reaction TiCpCl3* → TiCl3* + (Cp)* on Si-terminated C54-TiSi2(111) precovered with 8.8 Si per nm², 1.36 nm² cell by rev-vdW-DF2 -> length of the breaking Ti-C bond in the transition state 2.35 Å, ν_imag of the transition state (magnitude, slab frozen) 38 cm-1, Bader charge on the adsorbate in the transition state (net) -0.57 e, ZPE correction to E_a,fwd -0.08 eV
dissociation of adsorbed Ti(C6H6) into adsorbed Ti and adsorbed C6H6 on the mixed Si/Ti-terminated Ti5Si3(0001) surface by rev-vdW-DF2 -> length of the breaking Ti-C bond in the transition state 3.10 Å, ν_imag of the transition state (magnitude, slab frozen) 88 cm-1, ZPE correction to E_a,fwd 0.01 eV